Computed values

Mo2 S3 Se3 Ti1 (P3m1, no. 156), on the lattice of Hf2TiS3Se3
functional: r²SCAN+rVV10
lowest zone-centre optic mode frequency (negative when imaginary): -85.72 cm⁻¹

Au4 Ti1 (I4/m, no. 87), +0.8% biaxial strain in the (110) plane
functional: r2SCAN
lowest zone-centre optic mode frequency (negative when imaginary): 64.68 cm⁻¹

Br6 Pd1 Se2 (P-1, no. 2), at 4 GPa
functional: r²SCAN+D3(BJ)
lowest zone-centre optic mode frequency (negative when imaginary): 50.32 cm⁻¹

Hf2 N1 Sc1 (P6$_3$/mmc, no. 194), +2.4% uniaxial strain along [11-20]
functional: PBEsol
lowest zone-centre optic mode frequency (negative when imaginary): 36.38 cm⁻¹

F6 Li1 Ta1 (Fm-3m, no. 225)
functional: r2SCAN
lowest zone-centre optic mode frequency (negative when imaginary): -32.97 cm⁻¹

As2Sb2S3Se3 (R3m)
functional: rVV10
lowest zone-centre optic mode frequency (negative when imaginary): -47.23 cm⁻¹

LaMnAs (P4/nmm)
functional: HSE06+D3(BJ)
remark: doubtful
lowest zone-centre optic mode frequency (negative when imaginary): 86.41 cm⁻¹

tetragonal MoB
functional: HSE12
lowest zone-centre optic mode frequency (negative when imaginary): 171.2 cm⁻¹

RbAlPH (P63mc)
functional: LDA
lowest zone-centre optic mode frequency (negative when imaginary): 66.70 cm⁻¹

Co1 Ga1 Mn2 (F-43m, no. 216)
functional: r2SCAN
lowest zone-centre optic mode frequency (negative when imaginary): 171.8 cm⁻¹

AlNO4 (P21)
functional: HISS+SOC
lowest zone-centre optic mode frequency (negative when imaginary): 70.29 cm⁻¹

Ga2 Hf1 Mg1 O6 (R3, no. 146), +2.4% uniaxial strain along [11-20]
functional: PBEsol
lowest zone-centre optic mode frequency (negative when imaginary): 136.8 cm⁻¹
average high-frequency dielectric constant: 4.344
n$_∞$ (orientational average): 2.084

BaLu2O3 (P-3m1)
functional: AM05
lowest zone-centre optic mode frequency (negative when imaginary): 77.64 cm⁻¹

C1 N2 Nb2 Zr1 (I4mm, no. 107)
functional: PBEsol
lowest zone-centre optic mode frequency (negative when imaginary): 148.2 cm⁻¹

Ge3 Pb1 Si3 Sn1 (Pm, no. 6)
functional: r2SCAN
lowest zone-centre optic mode frequency (negative when imaginary): 43.65 cm⁻¹

Bi1 Ca2 Sb2 (Immm, no. 71)
functional: MACE-MPA-0 (machine-learned potential)
lowest zone-centre optic mode frequency (negative when imaginary): 56.92 cm⁻¹

LaPdGaSi (R3m)
functional: PET-OMAD-S (machine-learned potential)
lowest zone-centre optic mode frequency (negative when imaginary): 95.14 cm⁻¹

CaAg2GeS4 (I222), -0.75% uniaxial strain along [100]
functional: SevenNet-0 (machine-learned potential)
lowest zone-centre optic mode frequency (negative when imaginary): 46.11 cm⁻¹

Ge3 Mo1 Si1 Ti1 (C2, no. 5)
functional: HSE06
lowest zone-centre optic mode frequency (negative when imaginary): 123.4 cm⁻¹

CdAg2TiS4 (I-4), on the lattice of MgAg2TiS4
functional: PBEsol
lowest zone-centre optic mode frequency (negative when imaginary): 23.88 cm⁻¹
average high-frequency dielectric constant: 8.893
n$_∞$ (orientational average): 2.982

Hf1 Pt1 Ru1 Sb2 Ti1 (Cc, no. 9), +2.4% uniaxial strain along [010], other dimensions held
functional: PBEsol
lowest zone-centre optic mode frequency (negative when imaginary): 88.84 cm⁻¹

tetragonal SiS2 (I-42d), -0.8% biaxial strain in the (110) plane
functional: PBEsol
lowest zone-centre optic mode frequency (negative when imaginary): 115.6 cm⁻¹
Tr(κ$_L$)/3 at 300 K: 10.52 W m⁻¹ K⁻¹
basal-plane (⊥ c) lattice thermal conductivity at T = 300 K: 9.563 W m⁻¹ K⁻¹
lattice thermal conductivity parallel to c (300 K): 12.42 W m⁻¹ K⁻¹
direction-averaged lattice contribution to the thermal conductivity at 300 K with every element isotopically pure: 10.68 W m⁻¹ K⁻¹

Ag2 Al1 Zn2 (I4/mmm, no. 139)
functional: PET-MAD-S 1.6 (machine-learned potential)
lowest zone-centre optic mode frequency (negative when imaginary): 57.02 cm⁻¹

4Hb-TaS$_2$ (P6$_3$/mmc, no. 194), +1% biaxial strain in the (0001) plane
functional: r²SCAN+D3(BJ)
lowest zone-centre optic mode frequency (negative when imaginary): 19.38 cm⁻¹

Cd2Hg3Te5 (R3m)
functional: SevenNet-l3i5 (machine-learned potential)
lowest zone-centre optic mode frequency (negative when imaginary): 16.93 cm⁻¹

Hf1 Mo3 Nb2 (Cmmm, no. 65)
functional: PET-OMat-S (machine-learned potential)
lowest zone-centre optic mode frequency (negative when imaginary): 50.96 cm⁻¹

delafossite LaCuO$_2$, +2.4% biaxial strain in the (0001) plane, other dimensions held
functional: HSE06
lowest zone-centre optic mode frequency (negative when imaginary): 105.9 cm⁻¹

Ga2 Na2 O1 Se3 (C2, no. 5), -0.5% uniaxial strain along [010]
functional: r2SCAN
lowest zone-centre optic mode frequency (negative when imaginary): 64.49 cm⁻¹
average high-frequency dielectric constant: 4.709
n$_∞$ (orientational average): 2.170

B1 N1 (P-6m2, no. 187), -1.5% uniaxial strain along [1-100]
functional: rev-vdW-DF2
lowest zone-centre optic mode frequency (negative when imaginary): 51.80 cm⁻¹

Al5 Ga1 N6 (P3m1, no. 156), -2% uniaxial strain along [0001]
functional: PBEsol
lowest zone-centre optic mode frequency (negative when imaginary): 97.01 cm⁻¹
Tr(κ$_L$)/3 at 300 K: 134.4 W m⁻¹ K⁻¹
basal-plane (⊥ c) lattice thermal conductivity at T = 300 K: 172.0 W m⁻¹ K⁻¹
direction-averaged lattice contribution to the thermal conductivity at 300 K with every element isotopically pure: 138.7 W m⁻¹ K⁻¹

Ga2 Se1 Te1 (P-6m2, no. 187), +2.4% uniaxial strain along [11-20]
functional: HSE06+D3
lowest zone-centre optic mode frequency (negative when imaginary): 16.29 cm⁻¹

L10 NiPd (P4/mmm, no. 123)
functional: PET-OMat-S (machine-learned potential)
lowest zone-centre optic mode frequency (negative when imaginary): 180.5 cm⁻¹